Calculated properties

Compound  Space group  Case  Theory  Remark  Result
orthorhombic barium lutetium silver selenide BaLuAgSe₃  Cmcm  -  GAM  -  hole conductivity effective mass (directional harmonic mean) 0.448 m_0
rhombohedral niobium tungsten boride NbW₂B₆  R3̄m  -  HISS  -  DOS near EF (about ±0.4 eV) 0.259 states/eV per atom
orthorhombic Au-Cu-Sn compound AuCu₄Sn₃  Pmm2  -  PET-OMAD-S (machine-learned potential)  -  average volume per atom 17.7 Å³ per atom
monoclinic indium copper gallium oxide In₂CuGa₃O₆  C2/m  -  HSE06  -  average volume per atom 12.2 Å³ per atom
monoclinic lanthanum ditelluride (LaTe₂)  C2/m  uniaxial [100] strain of +0.75%  LDA+SOC  -  computed min. direct gap 0.920 eV
rhombohedral sodium indium chloride Na₃InCl₆  R3̄  -  PBEsol  -  C44 11.57 GPa; Voigt-Reuss-Hill Poisson ratio ν_VRH 0.310; vL (polycrystal) 3.672 km s⁻¹; vt (polycrystal) 1.929 km s⁻¹; elastic Debye temperature θD 219.0 K
Ti2Nb3CN4  P-6m2  -  MS-PBEl  -  average volume per atom 10.6 Å³ per atom
monoclinic Cu₂Ga₂SeS₃  C2  -  r2SCAN  -  Voigt–Reuss–Hill shear modulus 37.00 GPa; Young's modulus E in the Hill approximation 96.34 GPa; maximum zone-centre phonon frequency ω_max of the modelled cell 350.3 cm⁻¹; mixing energy relative to CuGaSe₂ and CuGaS₂ in the I4̄2d structure 5.108 meV per atom; Voigt-Reuss-Hill Poisson ratio ν_VRH 0.302; vL (polycrystal) 5.245 km s⁻¹
HgMg4S5  I-4m2  -  rev-vdW-DF2  -  computed min. direct gap 1.734 eV
orthorhombic Ba-Cd-Bi compound Ba₂CdBi₂  Cmc2₁  -  HSE06  -  computed E_gap 0.46 eV
monoclinic strontium calcium gallium arsenide Sr₃Ca₃Ga₄As₈  C2  -  vdW-DF3-opt2  -  CBM effective mass 0.31 m_0
monoclinic cadmium nickel oxide Cd₅NiO₆  C2/m  -  PBEsol  -  DOS near EF (about ±0.4 eV) 0.404 states/eV per atom; spin polarization near the Fermi level -26.12 %; Voigt–Reuss–Hill shear modulus 48.66 GPa; Young's modulus E in the Hill approximation 131.8 GPa; largest single-site spin moment (m_max) 1.512 μB; Voigt-Reuss-Hill Poisson ratio ν_VRH 0.354
monoclinic Na₂Li₂Ca₄SbAsP₂  Pm  -  HSEsol  -  CBM effective mass 0.41 m_0
tetragonal Y₂CuZnBi₂O₂  P4̄m2  -  LDA  -  DOS near EF (about ±0.2 eV) 0.144 states/eV per atom
cubic Ta-Ni-Ga compound TaNiGa  F4̄3m  (001) in-plane biaxial strain of +2%  r2SCAN  -  average volume per atom 15.8 Å³ per atom
Sr3NbSn2O9  P-3m1  -  MACE-MPA-0 (machine-learned potential)  -  average volume per atom 13.9 Å³ per atom
HfCo3Al2  P4/mmm  -  PBEsol  -  C33 278.0 GPa; C44 94.06 GPa; Voigt-Reuss-Hill Poisson ratio ν_VRH 0.288; vL (polycrystal) 5.816 km s⁻¹; vt (polycrystal) 3.172 km s⁻¹; elastic Debye temperature θD 453.5 K
RbBrF2  P63/mmc  -  LDA  -  C44 -2.60 GPa
CoInSi  P21/m  -  PBEsol+DMFT  -  highest long-lived on-site d-electron moment in the paramagnetic (PM) phase 0.102 μB; maximum short-time (τ = 0) d-shell moment 1.328 μB; mass enhancement factor 1.219
tetragonal cadmium nickel gold nitride CdNi₂AuN  P4/mmm  -  LDA  doubtful: it includes the strain energy of another functional's geometry  ΔEf 0.08 eV per atom
cubic Mn-Ni compound Mn₃Ni  Pm3̄m  -  r2SCAN  doubtful  density ρ 8.958 g/cc; ⟨dNN⟩ 2.447 Å; lattice parameter a 3.460 Å; average Ni-site bond length (12 nearest neighbors) 2.447 Å
trigonal Mn-Pt-Ni compound Mn₂PtNi₉  P3̄m1  -  PBEsol  -  mixing energy relative to MnNi₃ and PtNi₃ in the Pm3̄m structure 17.15 meV per atom; Voigt-Reuss-Hill Poisson ratio ν_VRH 0.293; vL (polycrystal) 5.742 km s⁻¹; vt (polycrystal) 3.108 km s⁻¹; elastic Debye temperature θD 462.4 K
cubic rubidium vanadium nitride RbVN₂  Fd3̄m  -  N12-SX  doubtful  hole conductivity effective mass (directional harmonic mean) 0.314 m_0
orthorhombic strontium cadmium copper oxide SrCdCu₄O₆  Pmm2  (001) in-plane biaxial strain of +2.4%  r2SCAN  -  longest center-to-vertex distance in the Cd coordination polyhedron 2.532 Å; strain component in the direction normal to (001) -2.612 %
rhombohedral radium tin fluoride RaSnF₆  R3̄  -  r2SCAN+D3(BJ)  -  computed E_gap 6.32 eV
CaF2-type nickel disilicide  -  (110) plane strained biaxially by -2.25%, remaining dimensions unchanged  HSE06  -  lowest zone-center optical phonon frequency (negative if imaginary) 332.2 cm⁻¹
tetragonal GaAl₂P₂Sb  I4̄m2  -  PBEsol  -  lowest zone-center optical phonon frequency (negative if imaginary) 70.72 cm⁻¹
trigonal Al₄N₃P  P3m1  -  LDA  -  average volume per atom 12.3 Å³ per atom
cubic barium silver arsenide Ba₂AgAs  Fm3̄m  -  PBEsol  without LO-TO splitting  top zone-centre optical mode 100 cm⁻¹
hexagonal zirconium disulfide (ZrS₂)  P6₃mc  (0001) in-plane biaxial strain of -1.5%  HSE06+D3  -  average volume per atom 22.9 Å³ per atom
tetragonal barium tin nitride BaSnN₂  I4̄2d  -  PBEsol+D3(BJ)-ATM  -  average volume per atom 17.6 Å³ per atom
orthorhombic Ca₂Y₂AgAuTe₆  Amm2  (001) in-plane biaxial strain of -1%  PBEsol  without LO-TO splitting  top zone-centre optical mode 179 cm⁻¹